Simulation summary

1. wurtzite AlN with 8.33% Zn and 8.33% Si on the cation sublattice, (0001) film at -1% biaxial strain, one quasi-random Al40Zn4Si4N48 cell, uniform polarization reversal through the layered hexagonal structure: r2SCAN+rVV10 (remark: this method missed its lab check; real films switch at far lower fields) forward intrinsic coercive field (maximum-slope estimate from the switching path) 42.9 MV/cm, Ec (intrinsic, max. path slope, backward) 43.1 MV/cm
2. AlHCl2 adsorbed on Al3Sc(111) exposing both Al and Sc atoms: r2SCAN+rVV10//rev-vdW-DF2 (remark: the same calculation in rev-vdW-DF2 missed its lab check on binding energies) Gibbs adsorption energy within the harmonic approximation at 200 °C and 10 Pa -0.52 eV, Gibbs adsorption energy within the harmonic approximation at 300 °C and 10 Pa -0.27 eV, Gibbs adsorption energy within the harmonic approximation at 400 °C and 10 Pa -0.03 eV
3. gas-phase reaction SeMeI → SeMe + I: a collision-limit estimate on ωB97M(2)//PBE0-D3(BJ) (remark: not checked against measurements; spin-orbit coupling is treated only roughly) log₁₀ of the upper-bound high-pressure-limit rate coefficient in s⁻¹ at 200 °C -3.5, log₁₀ of the upper-bound high-pressure-limit rate coefficient in s⁻¹ at 300 °C -0.2, log₁₀ of the upper-bound high-pressure-limit rate coefficient in s⁻¹ at 400 °C 2.1
4. unsupported 6-cation-layer (010) slab cleaved from ferroelectric o-ZrO2 (Pca21), polar axis c, with 2 HCl taken up on each face per 27 Å² cell: r2SCAN+rVV10 (remark: not checked against measurements) mean Bader charge of the cations in cation layer 1, counted inward from the surface and averaged over the two faces 2.63 e, mean Bader charge of the cations in cation layer 2, counted inward from the surface and averaged over the two faces 2.68 e, mean Bader charge of the cations in cation layer 3, counted inward from the surface and averaged over the two faces 2.68 e
5. monoclinic HfO2, substitutional tin impurity at the hafnium site, net spin 1 μB at charge -1 and 0 μB at charge -2: HISS (remark: one charge is never the lowest (negative U); such values missed their lab check) lattice relaxation energy in charge state -1, starting from the relaxed structure of charge state -2 1.29 eV, SHR in charge state -1, from the geometry of charge state -2 25, effective vibrational quantum ħΩ at charge -1 along the generalized coordinate Q between charge states -1 and -2 46 meV, lattice relaxation energy in charge state -2, starting from the relaxed structure of charge state -1 1.24 eV, SHR in charge state -2, from the geometry of charge state -1 25, effective vibrational quantum ħΩ at charge -2 along the generalized coordinate Q between charge states -1 and -2 43 meV
6. amorphous InGaZnO_x (In/Ga/Zn molar ratio 5/1/6), In atom (with a share of the trapped electrons; neighbours O at 2.10, 2.29 and 2.31 Å; nearest metal In at 3.26 Å; 1.68 Å from the defect) at an O vacancy holding one H (charge -1; as H on metal; the missing O was bonded to 1 In, 1 Ga and 1 Zn; nearest metals In at 1.7 Å, In at 2.0 Å, In at 2.3 Å, Zn at 2.3 Å and Zn at 3.7 Å): r2SCAN ΔSCF (remark: not checked against measurements; a learned potential made the glass; the structure isn't a minimum in HSE06; metals trap two of the electrons, and in HSE06 such forms are almost never as stable as charge +1; without the cell's charged background, about 0.2 eV higher per unit of positive charge) EB(In 3d) − ⟨EB(In 3d, defect-free film)⟩ -0.31 eV
7. formation of ZrF3 and CH3F from ZrF4 and CH3 via gas-phase abstraction: PBE0-D3(BJ)//ωB97X-D3(BJ) (remark: the same calculation in ωB97M-V missed its lab check on activation energies) enthalpy of activation at 298 K (doublet pathway, from separated reactants) 184.6 kJ/mol
8. gas-phase dissociation In(dmp)⁺ → In + dmp⁺ (rearranged), dmp: 3-dimethylaminopropyl: ωB97M-V//ωB97X-D3(BJ) (remark: not checked against measurements) ΔE_diss(0 K) 1.06 eV
9. trigonal Te in P3121, interstitial molybdenum: DD-RSH-CAM (remark: an unsure finite-size correction; a lower state may be missing; a charge may not be stable; this method missed its lab check on levels) ZPL position for electron capture by a center of charge +2 0.29 eV, dFC (electron capture, initial charge state +2) 0.07 eV, photoluminescence peak energy for radiative recombination of a conduction-band electron with the defect in charge state +2 0.22 eV, emission FWHM at 300 K for electron capture in charge state +2 0.14 eV
10. solid Ga(hfac)3, molecular crystal, space group P21/c, 4 formula units per primitive cell, hypothetical packing copied from the Cr analogue: rev-vdW-DF2 average length of the Ga–O bonds 1.977 Å, minimum intermolecular F–C distance 2.97 Å, minimum intermolecular F–H distance 2.47 Å, shortest intermolecular F···F distance 2.75 Å, minimum intermolecular Ga–F distance 4.00 Å
11. an isolated pair of neutral Pd and Ag atoms, lowest electronic state found, spin-unrestricted: scalar-relativistic CCSD(T) (remark: unlike r2SCAN's) Nα − Nβ at R = 1.2 Å 3
12. wurtzite AlN in P63mc, N on Al's site, charge +3, spin 1/2, about Cs symmetry, nucleus: N with 3 Al at 1.88 to 1.91 Å, with the most spin: HSE06 ¹⁴N isotropic hyperfine coupling constant 24.0 MHz, dipolar hyperfine coupling T of ¹⁴N (A∥ = A_iso + 2T) 37.8 MHz, ¹⁴N quadrupole coupling constant e²qQ/h 5.82 MHz, quadrupolar asymmetry parameter ηQ 0.05, spin density integrated over the atom's Voronoi cell 0.841 electrons, site-projected net spin of s character (PAW sphere) 0.019 electrons